formula, space group, case, functional, remark, result, measured
monoclinic tin dioxide, "C2/m, #12", -, r2SCAN, -, density 6.534 g/cm³; mean distance to the nearest neighbour 2.056 Å; lattice constant a 14.88 Å; lattice constant b 3.197 Å; lattice constant c 4.839 Å; β of the conventional cell 93.22 °, SnO2 (P42/mnm): density 6.99 g/cm³
orthorhombic Ba2Cd2Au4ZnCu, "C222, #21", -, PBEsol, -, energy of formation -0.40 eV per atom, -
tetragonal ordered Ta0.5Nb0.5Mo3, "P4/mmm, #123", "+2% (100) biaxial strain, out-of-plane dimension fixed", r2SCAN, without LO-TO splitting, top optical phonon 242 cm⁻¹, -
NiZnAl, P42/mmc, -, SevenNet-0 (machine-learned potential), -, elastic constant C44 36.15 GPa; Poisson's ratio (Hill average) 0.356; longitudinal speed of sound in a polycrystal 5.192 km/s; transverse speed of sound in a polycrystal 2.455 km/s; elastic Debye temperature 333.4 K, -